Simulation summary

[r2SCAN] LaNbGe₃ (space group P6₃/mmc): elastic shear modulus = 68 GPa, E = 168 GPa